Calculated properties

compound	space group	system	functional	V/N [Å³/atom]
Ruddlesden-Popper Sr₂HfO₄	I4/mmm	-1% uniaxial strain along [100]	PET-OMAD-S (machine-learned potential)	15